Q: What does r2SCAN+rVV10 give for the etch step (*Ge)3GeF + MeOH(g) → (*Ge)3Ge(OCH3) + HF(g) (MeOH replacing F) on Ge(111), with one F on each top Ge atom (1.25 nm² cell)?
A: The d(Ge–O) of the new bond in the product is 1.76 Å.

Q: What does rev-vdW-DF2 give for the band of the antisymmetric Hf-O stretch of O bonded to two Al and Hf (mixed with the Al-O stretch of O bonded to two Al and Hf; one mode per cell) at the reacting site after the step O-H* + O-Hf(OH)3* → (O)2Hf(OH)2* + H2O (earlier: HfCl4 binds at O-H and loses Cl as HCl, then H2O replaces the grafted group's Cl with OH, releasing HCl (three times)) on hydroxylated α-Al2O3(0001) (15.3 bridging OH/nm²) (1.4 nm² surface cell) (remark: not checked against measurements; the product may have lower forms; less sure, as it couples to atoms that were held)?
A: The IIR per cell (E ⊥ surface) is 21 km/mol.

Q: What does G0W0@ωB97X-D3(BJ)//ωB97X-D3(BJ) give for gaseous Co(MeCp)(CO) (name: carbonyl(methylcyclopentadienyl)cobalt) (remark: not checked against measurements)?
A: The binding energy of occupied level 1, counted from the highest, with levels of like energy grouped is 7.5 eV, the binding energy of occupied level 2, counted from the highest, with levels of like energy grouped is 7.5 eV, the binding energy of occupied level 3, counted from the highest, with levels of like energy grouped is 7.8 eV, the binding energy of occupied level 4, counted from the highest, with levels of like energy grouped is 8.1 eV, the binding energy of occupied level 5, counted from the highest, with levels of like energy grouped is 8.2 eV and the binding energy of occupied level 6, counted from the highest, with levels of like energy grouped is 8.5 eV.

Q: What does HSE06 on r2SCAN geometries give for a Ga atom (bonded to 4 O; 2.47 Å from the defect) at an O vacancy holding two H (charge +2; as one H on metal and a hydroxyl; the missing O was bonded to 4 Zn; nearest metals Zn at 1.9 Å, Zn at 1.9 Å, Zn at 2.0 Å, Zn at 2.0 Å and Ga at 3.6 Å) in amorphous InGaZnO_x (In/Ga/Zn molar ratio 5/1/6) (remark: such values missed their lab check; a learned potential made the glass)?
A: The NQCC C_Q for Ga-71 is -12.2 MHz.

Q: What does r2SCAN+rVV10//rev-vdW-DF2 give for the reaction HfH(cyclo[CCHCHCHCH])Cp(NH)Cl* → Hf(cyclo[CCHCHCHCH])Cp(NH)Cl* + H* on Hf/N-terminated HfN(100) (remark: this method puts whole depositions too far uphill)?
A: The ΔE of reaction with adsorbates at infinite separation is 0.77 eV.

Q: What does r2SCAN give for an O atom (bonded to 4 Zn; 2.97 Å from the defect) at two interstitial H from a split H2 (charge 0; as one H on metal and a hydroxyl; the metals nearest to either H are Zn at 1.7 Å, Zn at 1.8 Å, Ga at 2.3 Å, Zn at 2.5 Å and In at 2.7 Å) in amorphous In-Ga-Zn oxide (In:Ga:Zn = 1:3:6) (remark: such values missed their lab check; a learned potential made the glass)?
A: The nuclear quadrupole coupling constant C_Q of ¹⁷O is -1.94 MHz and the quadrupole asymmetry parameter η is 0.29.

Task: estimate the rev-vdW-DF2 result for the reaction H2O* + F* → HF* + OH* on Ir(211) precovered with 12.8 F per nm² (1.09 nm² cell) (remark: the layer rearranges into a higher form than its reference, and a lower one may exist).
Answer: breaking O-H bond distance at the TS 1.96 Å, H-F bond length in the transition state (forming bond) 0.97 Å, modulus of the imaginary harmonic frequency of the transition structure on a rigid slab 508 cm-1, net Bader charge on the adsorbate in the activated complex -0.21 e and zero-point energy correction to the forward activation energy -0.08 eV

Task: estimate the rev-vdW-DF2 result for the reaction Si2H6* → 2 SiH3* on Si-terminated MnP-type RhSi(011) (axes b < a < c) precovered with 12.6 Si per nm² (supercell area of 1.58 nm²) (remark: not checked against measurements; the search may have missed a lower arrangement of the layer).
Answer: ΔE of reaction with adsorbates at infinite separation -0.98 eV